DFT results

compound & space group & theory & result \\
\hline
trigonal Sc$_{2}$H$_{2}$Br$_{3}$Cl & P3m1 & r2SCAN+rVV10 & first-neighbor distance r(Sc–H) 2.05 Å; first-neighbor distance r(Sc–Cl) 2.64 Å; first-neighbor distance r(H–Br) 2.75 Å; first-neighbor distance r(Sc–Br) 2.76 Å \\
Ti12ZnGa3 & P4/mmm & r²SCAN & first-neighbor distance r(Ti–Ga) 2.82 Å; smallest titanium–titanium separation d$_{min}$ 2.82 Å; first-neighbor distance r(Ti–Zn) 2.84 Å \\
orthorhombic La$_{4}$In$_{3}$Sn & Pmm2 & r²SCAN & smallest indium–indium separation d$_{min}$ 2.95 Å; first-neighbor distance r(In–Sn) 2.96 Å; first-neighbor distance r(La–In) 3.39 Å; first-neighbor distance r(La–Sn) 3.39 Å \\
orthorhombic Hf$_{3}$Co & Cmcm & r²SCAN & first-neighbor distance r(Hf–Co) 2.57 Å \\
hexagonal ordered Ti$_{2}$Ga$_{0.5}$Al$_{0.5}$O & P-6m2 & r²SCAN & first-neighbor distance r(Ti–O) 2.13 Å; first-neighbor distance r(Ti–Ga) 2.73 Å; first-neighbor distance r(Ti–Al) 2.77 Å \\
Na2SrThO4 & P2/m & r²SCAN & first-neighbor distance r(Th–O) 2.27 Å; first-neighbor distance r(Na–O) 2.49 Å; first-neighbor distance r(Sr–O) 2.50 Å \\
triclinic RbCuHF$_{6}$ & P1 & r²SCAN & first-neighbor distance r(H–F) 0.98 Å; first-neighbor distance r(Cu–F) 1.75 Å; first-neighbor distance r(Rb–F) 2.84 Å \\
monoclinic Pd$_{2}$Pt$_{5}$Cu$_{2}$ & C2/m & r²SCAN & first-neighbor distance r(Pt–Cu) 2.65 Å; first-neighbor distance r(Pd–Pt) 2.70 Å \\
rhombohedral PdAl & - & r²SCAN & first-neighbor distance r(Pd–Al) 2.58 Å \\
Mg14MnCu & P-6m2 & r²SCAN & first-neighbor distance r(Mg–Cu) 3.00 Å; smallest magnesium–magnesium separation d$_{min}$ 3.01 Å; first-neighbor distance r(Mg–Mn) 3.07 Å \\
monoclinic Sr$_{2}$AuSi$_{2}$ & C2/m & r²SCAN & smallest silicon–silicon separation d$_{min}$ 2.33 Å; first-neighbor distance r(Au–Si) 2.54 Å; first-neighbor distance r(Sr–Si) 3.17 Å \\
hexagonal Hf$_{4}$AlGeC$_{2}$ & P-6m2 & r²SCAN & first-neighbor distance r(Hf–C) 2.26 Å; first-neighbor distance r(Hf–Ge) 2.86 Å; first-neighbor distance r(Hf–Al) 2.99 Å \\
ScGa3Al2 & Cmmm & r²SCAN & first-neighbor distance r(Ga–Al) 2.75 Å; first-neighbor distance r(Sc–Ga) 2.87 Å \\
Ag3CuCl8 & C2/m & r2SCAN+rVV10 & first-neighbor distance r(Cu–Cl) 2.28 Å; first-neighbor distance r(Ag–Cl) 2.45 Å \\
YAg4Au & F-43m & r²SCAN & smallest silver–silver separation d$_{min}$ 2.72 Å; first-neighbor distance r(Ag–Au) 3.20 Å; first-neighbor distance r(Y–Ag) 3.20 Å \\
CuCNH2S2 & P212121 & r²SCAN & first-neighbor distance r(N–H) 1.01 Å; first-neighbor distance r(C–N) 1.32 Å; first-neighbor distance r(C–S) 1.72 Å; first-neighbor distance r(Cu–S) 2.26 Å \\
rhombohedral PtAg$_{6}$Au$_{8}$ & R-3 & r²SCAN & smallest silver–silver separation d$_{min}$ 2.77 Å; smallest gold–gold separation d$_{min}$ 2.77 Å; first-neighbor distance r(Pt–Ag) 2.84 Å \\
monoclinic Sr$_{2}$HgO$_{2}$I$_{2}$ & C2/m & r2SCAN+rVV10 & first-neighbor distance r(Hg–O) 2.02 Å; first-neighbor distance r(Sr–O) 2.44 Å; first-neighbor distance r(Hg–I) 3.42 Å \\
tetragonal Nb$_{8}$Co$_{2}$PdSb$_{4}$ & I-42m & r²SCAN & smallest cobalt–cobalt separation d$_{min}$ 2.47 Å; first-neighbor distance r(Nb–Co) 2.59 Å; first-neighbor distance r(Pd–Sb) 2.63 Å \\
YTi2Pt2In3 & Amm2 & r²SCAN & first-neighbor distance r(Ti–Pt) 2.69 Å; first-neighbor distance r(Pt–In) 2.77 Å; first-neighbor distance r(Y–Pt) 2.89 Å; smallest indium–indium separation d$_{min}$ 2.94 Å \\
monoclinic Cs$_{2}$PbCeSe$_{4}$ & P2/m & r2SCAN+rVV10 & first-neighbor distance r(Ce–Se) 2.83 Å; first-neighbor distance r(Pb–Se) 3.07 Å; first-neighbor distance r(Cs–Se) 3.52 Å \\
monoclinic CaZn$_{2}$IrO$_{6}$ & C2/c & r²SCAN & first-neighbor distance r(Ir–O) 1.90 Å; first-neighbor distance r(Zn–O) 1.93 Å; first-neighbor distance r(Ca–O) 2.27 Å \\
orthorhombic BaLuAgSe$_{2}$S & Cmcm & r2SCAN+rVV10 & first-neighbor distance r(Ag–S) 2.52 Å; first-neighbor distance r(Ag–Se) 2.59 Å; first-neighbor distance r(Lu–S) 2.77 Å; first-neighbor distance r(Ba–S) 3.15 Å \\
tetragonal Ra$_{2}$Ca$_{2}$Bi$_{2}$S & I4/mmm & r2SCAN+rVV10 & first-neighbor distance r(Ca–S) 2.65 Å; first-neighbor distance r(Ra–S) 3.22 Å; first-neighbor distance r(Ca–Bi) 3.51 Å \\